intermetallic Mg4Rh2Ag3 [P-3m1]
functional: optB86b-vdW
near-Fermi-level density of states (DOS, window half-width ≈ 0.2 eV): 0.320 states/eV per atom

lanthanum nickel silicide LaNi4Si2 [I4/mcm], (101) facet, 5.1-Å-thick slab
functional: DFT-PBEsol
near-Fermi-level density of states (DOS, window half-width ≈ 0.2 eV): 0.769 states/eV per atom

intermetallic Mg3Au2Zn4(010) surface [C2/m], 8.5-Å-thick slab
functional: DFT-PBEsol
remark: doubtful
near-Fermi-level density of states (DOS, window half-width ≈ 0.2 eV): 0.460 states/eV per atom

RuAl12 [Im-3], (001) surface, 3.7 Å film
functional: DFT-PBEsol
remark: doubtful
near-Fermi-level density of states (DOS, window half-width ≈ 0.2 eV): 0.478 states/eV per atom

Zr3Ta2C5 [C2/m], (100) surface, 9.3 Å film
functional: HSEsol
near-Fermi-level density of states (DOS, window half-width ≈ 0.2 eV): 0.345 states/eV per atom

NbW2Ge2Si4 [I4mm], (110) surface, 4.6 Å film
functional: r2SCAN+SOC
near-Fermi-level density of states (DOS, window half-width ≈ 0.2 eV): 0.533 states/eV per atom

intermetallic PtAg(110) surface [P4/nmm], 7.9-Å-thick slab
functional: mBEEF
remark: doubtful
near-Fermi-level density of states (DOS, window half-width ≈ 0.2 eV): 0.658 states/eV per atom

intermetallic VMn5Ga4(110) surface [P4/mmm], 8.0-Å-thick slab
functional: WC
remark: doubtful
near-Fermi-level density of states (DOS, window half-width ≈ 0.2 eV): 0.735 states/eV per atom
spin polarisation in the vicinity of the Fermi level: -33.32 %
highest spin magnetic moment among all atomic sites: 3.217 Bohr magnetons

intermetallic W2Cr(110) surface [I4/mmm], 10.8-Å-thick slab
functional: DFT (r2SCAN)
near-Fermi-level density of states (DOS, window half-width ≈ 0.2 eV): 0.722 states/eV per atom

zirconium nickel gallium antimonide Zr2Ni4GaSb [P-3m1], (10-10) facet, 10.7-Å-thick slab
functional: HSE03+SOC
near-Fermi-level density of states (DOS, window half-width ≈ 0.2 eV): 0.525 states/eV per atom

MnPdP [P4/nmm]
functional: hybrid DFT (HSE06)
near-Fermi-level density of states (DOS, window half-width ≈ 0.2 eV): 0.332 states/eV per atom
spin polarisation in the vicinity of the Fermi level: 14.71 %
highest spin magnetic moment among all atomic sites: 2.970 Bohr magnetons

silver bismuth telluride Ag3BiTe4 [Pmn2_1], (010) facet, 15.5-Å-thick slab
functional: DFT (r2SCAN)
near-Fermi-level density of states (DOS, window half-width ≈ 0.2 eV): 0.522 states/eV per atom